Calculated properties

second transition state in the aqueous cleavage of the Si-N bond of Si(OSiH3)(NH2)2-NHSiH3 (a cluster model of silicon oxynitride) by HO2⁻ (keeping its O-O bond), 3 further explicit waters, etchant at 1 mol/L, associative path; at this point: H transfer | B3LYP-D4/C-PCM | length of the Si–N bond to the leaving group 1.964 Å | absolute value of the imaginary frequency 936 1/cm
unpassivated 4H-SiC(11-20), removal of one surface atom as Si(g), 1.07 nm² supercell | r2SCAN+rVV10 (remark: not checked against measurements; an upper bound) | removal energy at the easiest site found, with any ligands taken from the surface 7.31 eV
(101) face of alpha-cristobalite SiO2 with 2.4 O-bound trimethylsilyl groups and 2.4 OH groups per square nanometre, F atom (bonded to Ta; accepting an H bond from O; one of 4 alike) of intact adsorbed TaF5, adsorbed at an areal density of 0.61/nm² | r2SCAN ΔSCF on r2SCAN+rVV10 geometries (remark: not checked against measurements; one of several forms of this termination) | F 1s chemical shift referenced to gas-phase TaF5, mean of 5 F bonded to Ta -2.46 eV | F 1s CLS, initial-state component, relative to F bonded to Ta in TaF5(g), 5-atom mean -1.34 eV | final-state part of the F 1s XPS binding-energy shift relative to F bonded to Ta in isolated TaF5, mean over 5 such atoms -1.12 eV
a-In–Ga–Zn–O with cation ratio In:Ga:Zn = 1:3:2, H atom (neighbours Ga at 1.58 Å (which has 4 O), Zn at 2.09 Å (4 O); nearest O at 2.66 and 2.70 Å) at an O vacancy with one H 3.6 Å away (charge 0; as H on metal; the missing O was bonded to 1 Ga and 3 Zn; the metals nearest to the vacant site are Zn at 1.4 Å, Ga at 1.8 Å, Ga at 3.2 Å, Zn at 3.4 Å and Ga at 3.6 Å) | LAK on r2SCAN geometries (remark: a learned potential made the glass; this form is never the stable one in HSE06) | s-orbital spin population in the atom's PAW sphere 0.000 electrons
(001)-oriented ferroelectric PbZr0.5Ti0.5O3 film (P4mm) sandwiched between short-circuited nickel-terminated NiAl(001) electrodes, 16 cation planes thick, ending in (Zr,Ti)O2 below and PbO above, ordered alloy, CsCl-type NiAl strained to fit the film, abrupt single-domain model, polarized away from the top interface | PBEsol on r2SCAN+rVV10 geometries (remark: not checked against measurements; carriers spilled into the film in r2SCAN+rVV10, so barriers and fields reflect a pinned band edge, not the interface) | E_z in the film (+z along the out-of-plane polarization) -5.2 MV/cm
InGaZnO4:Sb (R3m) at a doping concentration of 4.9×10²⁰ cm⁻³ (4% of Zn replaced), ordered uncharged dopants of point symmetry m, crystal with separate gallium and zinc layers, r2SCAN-optimized lattice of the undoped material, spin-orbit effects ignored | TASK on r2SCAN geometries (remark: not checked against measurements) | calculated VBM-referenced mean energy of the in-gap impurity band (IB) 1.35 eV | calculated lowest energy of the dopant-induced band in the gap, referenced to the top of the valence band 1.28 eV | calculated top of the impurity band in the band gap, measured from the valence band maximum 1.37 eV | proportion of in-gap impurity band states occupied by electrons 100 % | Sb contribution to the impurity band in the band gap 30 % | weight of the in-gap impurity band on the neighbors of Sb 51 %
trigonal Ta2N (tantalum heminitride) in P-3m1, No. 164, freestanding nanowire (growth direction [2-1-10], diameter 1.08 nm), 21 atoms/cell, cell formula Ta14N7 | RPBE on rescaled r2SCAN geometries (remark: this method missed its lab check on elements' work functions) | Φ 4.07 eV
bare hexagonal La2O3(0001), ordered monolayer of the amine C8H19N (R-NH2 → RNH2*, R = octyl), molecules packed at 2.99 per nm², 2 to a cell | rev-vdW-DF2 (remark: this kind of calculation missed its lab check) | monolayer thickness (top atom of the uncoated surface to top atom of the molecules, excluding H) 7.5 Å
amorphous Ga-Zn mixed oxide with a molar Ga-to-Zn ratio of 1:2, Zn atom (bonded to 4 O; 3.74 Å from the defect) at interstitial H (charge -1; as H on metal; nearest metals Zn at 1.7 Å, Zn at 1.8 Å, Zn at 1.9 Å, Zn at 2.6 Å and Zn at 3.3 Å) | r2SCAN (remark: such values missed their lab check; a learned potential made the glass; usually not the lowest form at this charge; the sign means little, as η is near 1) | ⁶⁷Zn C_Q -17.5 MHz | quadrupolar asymmetry parameter η_Q 0.92
N migration at Ru(10-10) (toward the bulk), 3 N adatoms per cell (4.3 per nm²), the least tightly bound one going from its lowest-energy absorbed state up to 2.15 Å deep to the lowest-energy one 2.15–4.3 Å deep, the rest staying on the surface | RPBE on rescaled rev-vdW-DF2 geometries (remark: not checked against measurements) | ZPE-uncorrected overall barrier 2.07 eV
amorphous In-Zn mixed oxide with a molar In-to-Zn ratio of 1:3, O atom (bonded to 4 Zn; 3.86 Å from the defect) at an O vacancy holding two H (charge +2; as one H on metal and a hydroxyl; the missing O was bonded to 3 In and 1 Zn; nearest metals Zn at 1.7 Å, In at 2.0 Å, In at 2.6 Å, In at 3.0 Å and In at 3.6 Å) | r2SCAN (remark: such values missed their lab check; a learned potential made the glass) | ¹⁷O quadrupole coupling C_Q (eQV_zz/h) -2.55 MHz | quadrupolar asymmetry parameter η_Q 0.44
polar o-Hf0.5Zr0.5O2 with 6.25% of the cations replaced by Ca and 3.12% of the O sites left vacant as compensation, (001) film, +2% biaxial strain, one Hf15Zr15Ca2O62 SQS | PBEsol (remark: not checked against measurements) | calculated VBM–CBM gap (counting any defect levels) 3.50 eV